Compound & System & Functional & Remark & Result \\
\hline
a free-standing (001) film of 6 cation layers cut from polar orthorhombic (Pca21) ZrO2 & polar axis c, with 2 × (OH⁻ added on the positive face and H⁺ added on the negative face) per 27 Å² cell, faces named by its polarization as cut & HSE06 on r2SCAN+rVV10 geometries & not checked against measurements & E(parent bulk) − E(monoclinic P21/c bulk) 62.7 meV per cation \\
SiHMe3 adsorbed on amorphous SiO2 with 4.1 OH per nm² & molecular adsorption, coverage 0.69 nm⁻² & r2SCAN+rVV10 & one small patch, and a learned potential made the glass; the surface is metastable, as it has a lower form & d$_{min}$(H_ads···H_surf), nonbonded 1.98 Å; largest Si-H bond length change upon adsorption 0.019 Å \\
bare (110)-oriented molybdenum surface & C atom (bonded to O and Ru, and to 3 Mo of the surface) of intact adsorbed RuCpEt(CO)2, adsorbate coverage of 0.89 per nm² & r2SCAN+rVV10 & - & carbon–oxygen bond length 1.34 Å; carbon–ruthenium bond length 2.05 Å; shortest C–Mo bond length to the surface 2.05 Å; longest adsorbate–surface C–Mo bond 2.38 Å; vertical distance above the highest heavy atom of the adsorbate-free surface 1.4 Å \\
amorphous In-Ga-Zn oxide (In:Ga:Zn = 3:2:1) & O atom (bonded to 3 In and 1 Ga; 2.70 Å from the defect) at interstitial H (charge -1; as a hydroxyl; nearest metals Ga at 2.4 Å, Zn at 2.6 Å, In at 2.7 Å, Ga at 2.8 Å and In at 2.9 Å) & DFT-r2SCAN & such values missed their lab check; a learned potential made the glass; it may ionize in a larger cell; metals trap two of the electrons, and in HSE06 such forms are almost never as stable as charge +1 & ¹⁷O quadrupolar coupling constant C_Q -1.37 MHz; EFG tensor asymmetry 0.60 \\
Co (0001), bare & reaction Mo(NMe2)4 → Mo(NMe2)3* + NMe2* (Mo(NMe2)4 = tetrakis(dimethylamido)molybdenum), A = 0.84 nm² per cell & RPBE//r2SCAN+rVV10 & not checked against measurements & E(adsorbed products) − E(separated reactants) 0.87 eV \\
Cu(CF$_{3}$C(O)CC(CF$_{3}$)O)* → Cu* + CF$_{3}$C(O)CC(CF$_{3}$)O* on Cu(111) & - & optB88-vdW//rev-vdW-DF2 & this method puts whole depositions too far uphill & Δ$_{r}$E for separately adsorbed species 0.16 eV \\
gas-phase dissociation InHEt2 → InEt2 + H & - & r2SCAN-D4//ωB97X-D3(BJ) & not checked against measurements & D_0 2.84 eV \\
isolated neutral Cd–Xe atom pair & lowest-energy electronic solution found, vs. two non-interacting atoms & scalar-relativistic Hartree-Fock & not checked against measurements & pair interaction energy at an interatomic distance of 0.35 Å 9469.5 eV; pair interaction energy at an interatomic distance of 0.4 Å 6612.6 eV; pair interaction energy at an interatomic distance of 0.45 Å 4805.2 eV; pair interaction energy at an interatomic distance of 0.5 Å 3570.2 eV; pair interaction energy at an interatomic distance of 0.6 Å 2027.9 eV; pair interaction energy at an interatomic distance of 0.7 Å 1192.8 eV \\